First-principles data

HfZrO4 in I41/a, +4.5% biaxial strain in the (001) plane, other dimensions held by DFT-PBEsol (remark: without LO-TO splitting) -> highest zone-center phonon 633 cm⁻¹
AgLaO2 in R-3m by DFT-PBEsol (remark: without LO-TO splitting) -> highest zone-center phonon 394 cm⁻¹
Ba₂SrTi₃O₉ in P4mm, tetragonal by SevenNet-0 (machine-learned potential) (remark: without LO-TO splitting) -> highest zone-center phonon 810 cm⁻¹
Zn₄InAlO₇ in P6₃/mmc, hexagonal by SevenNet-0 (machine-learned potential) (remark: without LO-TO splitting) -> highest zone-center phonon 647 cm⁻¹
YAlN₂ in P3m1, trigonal by DFT-PBEsol (remark: without LO-TO splitting) -> highest zone-center phonon 705 cm⁻¹
Ag2PdAl in F-43m by DFT-PBEsol (remark: without LO-TO splitting) -> highest zone-center phonon 216 cm⁻¹
Cd₂AsBr in R3m, rhombohedral by PBE+D3(BJ) (remark: without LO-TO splitting) -> highest zone-center phonon 208 cm⁻¹
Cd6S3SeTe2 in Pmm2 by MACE-MPA-0 (machine-learned potential) (remark: without LO-TO splitting) -> highest zone-center phonon 245 cm⁻¹
Fe3In in Pm-3m, on the lattice of Pt3In by PET-OMat-S (machine-learned potential) (remark: without LO-TO splitting) -> highest zone-center phonon 173 cm⁻¹
AgZr2 in I4/mmm by DFT-r2SCAN (remark: without LO-TO splitting) -> highest zone-center phonon 207 cm⁻¹
hexagonal Na₃Sb, +1% uniaxial strain along [1-100] by DFT-PBEsol (remark: without LO-TO splitting) -> highest zone-center phonon 204 cm⁻¹
RbN₂ in I4/mmm, tetragonal by DFT-PBEsol (remark: without LO-TO splitting) -> highest zone-center phonon 1965 cm⁻¹